{"compound": "α-cristobalite SiO2(101) slab with single (Q3) silanols at a coverage of 4.9 nm⁻²", "system": "C atom (in C9H17N2O3Zr; bonded to H, 2 C and Zr; C-C 1.38 to 1.42 Å, C-Zr 2.53 Å) of the adsorbed product of the step O-Zr(C5H5)(NMe2)2* + O3 → O-Zr(NMe2)2(C5H5O3)* (earlier: ZrCp(NMe2)3 binds at O-H and loses NMe2 as HNMe2), surface coverage 0.61 nm⁻²", "method": "r²SCAN ΔSCF on r²SCAN+rVV10 geometries", "remark": "not checked against measurements; the product may have lower forms", "initial-state part of the C 1s shift (relative to C bonded to H, 2 C and Zr in gaseous ZrCp(NMe2)3) [eV]": 1.68}